{"formula": "LaBi2Sc3O9", "sg": "Cm", "xc": "SevenNet-0+D3(BJ) (machine-learned potential)", "E_f [eV/atom]": -2.76}
{"formula": "rhombohedral BaNi3", "sg": "R-3m", "xc": "r2SCAN meta-GGA", "E_f [eV/atom]": 0.02}
{"formula": "tetragonal LaPt2SiZn", "sg": "P4/nmm", "xc": "rev-vdW-DF2", "remark": "doubtful: it includes the strain energy of another functional's geometry", "E_f [eV/atom]": -0.94}
{"formula": "cubic Mg6O8Ti", "sg": "Fm-3m", "xc": "r2SCAN meta-GGA", "E_f [eV/atom]": -3.03}